- Cs7 F15 Fe4 in P2_1/c, ion: F, by: vacancy, directions: 3: a learned potential (on structures that it relaxed and DFT didn't) ML-potential V_F diffusion barrier E_mig for transport in all three directions 0.875 eV